BiSbO3 (space group R-3) | r²SCAN+rVV10 | distance to the next valence band 0.54 eV
Ba2 Li3 N4 Nb1 (space group #15) | DFT-r2SCAN | distance to the next valence band 0.00 eV
Ce1 Cs1 F5 (space group #14) | DFT-r2SCAN | distance to the next valence band 0.00 eV
La1 Rb3 Sc2 Se6 (space group #12) | r²SCAN+rVV10 | distance to the next valence band 0.00 eV
C7H9BrClNO4 (space group #2) | r²SCAN+rVV10 | distance to the next valence band 0.05 eV
Ag2 F6 Rh1 Tl1 (space group #148) | DFT-r2SCAN | distance to the next valence band 0.16 eV
Br1 Cd1 H1 Se1 (space group #12) | r²SCAN+rVV10 | distance to the next valence band 0.31 eV
C7H7BrO2 (space group #4) | r²SCAN+rVV10 | distance to the next valence band 0.00 eV
Na2AgBiBr6 (space group R3) | r²SCAN+rVV10 | distance to the next valence band 0.30 eV
Li1 O2 Y1 (space group #62) | DFT-r2SCAN | distance to the next valence band 0.00 eV
Rh1 S1 Sn1 (space group #14) | DFT-r2SCAN | distance to the next valence band 0.00 eV
FrK2I3 (space group P-3m1) | r²SCAN+rVV10 | distance to the next valence band 0.00 eV
C14H14B2N2O12Pt (space group #2) | r²SCAN+rVV10 | distance to the next valence band 0.39 eV
Ag1 Li1 Na2 Se2 (space group #72) | DFT-r2SCAN | distance to the next valence band 0.23 eV
C5H4N2O5Pb (space group #14) | r²SCAN+rVV10 | distance to the next valence band 0.00 eV
KSb3O5 (space group P21/c) | DFT-r2SCAN | distance to the next valence band 0.08 eV
Pb4 Ra1 S5 (space group #71) | r²SCAN+rVV10 | distance to the next valence band 0.45 eV
Cl8 H2 Nb1 Rb1 (space group #2) | r²SCAN+rVV10 | distance to the next valence band 0.01 eV
Ag2 As1 P1 S4 (space group #1) | r²SCAN+rVV10 | distance to the next valence band 0.13 eV
BaZnSbF7 (space group P21/c) | DFT-r2SCAN | distance to the next valence band 0.00 eV
ordered Cs0.8Rb0.2F (space group #87) | DFT-r2SCAN | distance to the next valence band 0.00 eV
Cd1 Cs1 Pm1 Te3 (space group #63) | r²SCAN+rVV10 | distance to the next valence band 0.06 eV
O6 Pt1 Sr2 Te1 (space group #12) | DFT-r2SCAN | distance to the next valence band 0.48 eV
B1 Cl1 Ho4 O7 (space group #14) | DFT-r2SCAN | distance to the next valence band 0.00 eV
C10H9ClO3 (space group P-1) | r²SCAN+rVV10 | distance to the next valence band 0.00 eV
Rb2TlF3 (space group C2/m) | DFT-r2SCAN | distance to the next valence band 0.34 eV
K1 Lu1 Te2 (space group #194) | r²SCAN+rVV10 | distance to the next valence band 0.00 eV
Ta2Mo2O11 (space group R-3m) | r²SCAN+rVV10 | distance to the next valence band 0.01 eV
Na3PdGa3O8 (space group R-3m) | DFT-r2SCAN | distance to the next valence band 0.00 eV
Bi1 Ga1 O3 (space group #148) | r²SCAN+rVV10 | distance to the next valence band 0.41 eV
O7 Tl2 U2 (space group #12) | DFT-r2SCAN | distance to the next valence band 0.55 eV
Ca3 S8 Sn1 Sr3 (space group #166) | r²SCAN+rVV10 | distance to the next valence band 0.00 eV